Calculated properties

ZrSc4N4 (100) (I4/m, tetragonal), 10.7 Å thick film | DFT-HSE06 | DOS near EF (about ±0.2 eV): 0.293 states/eV per atom
InZrTe (100) (I4/mmm, tetragonal), 6.0 Å thick film | DFT-PBEsol (remark: doubtful) | DOS near EF (about ±0.2 eV): 0.872 states/eV per atom
GaAuCa2 (110) (Fm-3m, cubic), 10.2 Å thick film | DFT-HSE06 (remark: doubtful) | DOS near EF (about ±0.2 eV): 0.531 states/eV per atom
MgLaNi2Si2 (P-3m1), (11-20) surface, 4.1 Å film | DFT-r2SCAN | DOS near EF (about ±0.2 eV): 0.750 states/eV per atom
ZnAgHf, (11-20) surface slab, thickness ~9 Å, Au replacing the outermost Ag atoms | HISS | DOS near EF (about ±0.2 eV): 0.662 states/eV per atom
WPd5Cu4 (P4/mmm), (110) surface, 5.9 Å film | DFT-r2SCAN (remark: doubtful) | DOS near EF (about ±0.2 eV): 0.592 states/eV per atom
CaMgAl (P-62m), (10-10) surface, 20.3 Å film | HSE03 (remark: doubtful) | DOS near EF (about ±0.2 eV): 0.532 states/eV per atom
Al2CuCoRu2 (110) (P4/mmm, tetragonal), 4.1 Å thick film | DFT-HSE06 | DOS near EF (about ±0.2 eV): 0.445 states/eV per atom | spin polarisation in the vicinity of the Fermi level: 14.20 % | largest on-site spin moment: 1.647 μ_B
Ag5Au3 (100) (I-4m2, tetragonal), 6.1 Å thick film | DFT-PBEsol | DOS near EF (about ±0.2 eV): 0.338 states/eV per atom
PtPdRb2O4 (010) (Amm2, orthorhombic), 7.3 Å thick film | DFT-r2SCAN | DOS near EF (about ±0.2 eV): 0.734 states/eV per atom
IrRuLaP2 (100) (P4/nmm, tetragonal), 8.4 Å thick film | DFT-HSE06 | DOS near EF (about ±0.2 eV): 0.418 states/eV per atom
Bi2RhY (P4/nmm, tetragonal) | DFT (LDA) | DOS near EF (about ±0.2 eV): 0.697 states/eV per atom
TiWHf2O8 (010) (Cmm2, orthorhombic), 10.1 Å thick film | DFT-r2SCAN | DOS near EF (about ±0.2 eV): 0.175 states/eV per atom
HfZrTa2Se8 (C2/m), sheet, 2 layers | DFT-r2SCAN | DOS near EF (about ±0.2 eV): 0.364 states/eV per atom
Ti5Mn4Fe (P4/mmm) | DFT-r2SCAN (remark: doubtful) | DOS near EF (about ±0.2 eV): 0.786 states/eV per atom | spin polarisation in the vicinity of the Fermi level: -70.04 % | largest on-site spin moment: 1.952 μ_B
WTaN2 (P3m1, trigonal) | DFT-r2SCAN | DOS near EF (about ±0.2 eV): 0.564 states/eV per atom